Simulation summary

formula; symmetry; system; method; result
SnMg5Ca6; Cmmm, No. 65; -; DFT (r2SCAN); "R at λ = 450 nm 55 %; R at λ = 550 nm 60 %; R at λ = 633 nm 61 %; R at λ = 650 nm 62 %"
Pt2TaGa; P63/mmc; -; DFT (r2SCAN); "R at λ = 450 nm 50 %; R at λ = 550 nm 49 %; R at λ = 633 nm 40 %; R at λ = 650 nm 39 %"
VTlCs2Se4; I-42m, No. 121; -; r²SCAN+rVV10; "hole eff. mass (ab plane) 9.0 m₀; m_h* along c 0.62 m₀"
Fe2Ca2Si2N; C2/m, No. 12; -; DFT (r2SCAN); average spin moment per Fe atom including induced moments 2.17 Bohr magnetons
Sn4PtRuCa2; Amm2, No. 38; 99Ru Mössbauer parameters; DFT (r2SCAN); "δ(Ru) relative to metallic Ru -0.52 mm/s; e²qQ for Ru -0.28 mm/s; EFG tensor eigenvalue V_zz for Ru -3.56 ×10²¹ V/m²; asymmetry parameter η of the Ru EFG tensor 0.71"
La2H2ICl3; P3m1, No. 156; -; r²SCAN+rVV10; hole eff. mass (ab plane) 2.0 m₀
LaSeF (lanthanum fluoroselenide); P63/mmc, No. 194; -; r²SCAN+rVV10 shifted to the HSE06 gap; "refractive index for 589 nm light polarised normal to the c axis 2.28; refractive index n_c at 589 nm 2.42"
CuErPbS3; Cmcm, No. 63; -; DFT (r2SCAN); "electron effective mass along a 0.45 m₀; electron m* (∥ b) 0.59 m₀; c-axis electron effective mass 1.2 m₀"
Sn2Pu; I41/amd, No. 141; -; DFT (r2SCAN); "per-atom electron population of the occupied Sn(5p) states 2.3; normalized first moment of the occupied Sn 5p projected density of states about E_F -2.55 eV"
AlIn2As3; I-4m2, No. 119; -; r²SCAN+SOC; "spin-orbit split-off energy 0.33 eV; valence-band spin splitting 0.00 meV; energy separation of the spin-split conduction bands 0.00 meV"
Sr2TiPd3As4; P-4m2; -; DFT (r2SCAN); "absolute value of eQV_zz/h at the titanium nucleus 11.4 MHz; highest-frequency Ti NQR line 2.44 MHz"
Cr4OF11; P2; -; r²SCAN+U; "EFG tensor eigenvalue V_zz for O -11.4 ×10²¹ V/m²; asymmetry parameter η of the O EFG tensor 0.95; absolute value of eQV_zz/h at the oxygen nucleus 7.03 MHz; highest-frequency O NQR line 1.88 MHz"
C12H12HoNaO12; C2221, No. 20; -; r²SCAN+rVV10; "average Bader volume of Na 8.7 Å^3; average Bader volume of Ho 12.4 Å^3; average Bader volume of H 4.0 Å^3; average Bader volume of C 8.3 Å^3; average Bader volume of O 16.3 Å^3"
CaSr8; I4/mmm, No. 139; -; DFT (r2SCAN); formation enthalpy 0.0 eV/atom
MgAgP2O7; C2, No. 5; -; DFT (r2SCAN); "ratio of bulk modulus to shear modulus 2.04; P-wave velocity V_P 6.79 km/s; transverse acoustic velocity 3.70 km/s; Debye velocity 4.13 km/s; Debye temperature 546 K; κ_L,min 1.6 W/m-K"
Ga2AgSc3; P-3m1, No. 164; -; DFT (r2SCAN); bulk modulus B 87 GPa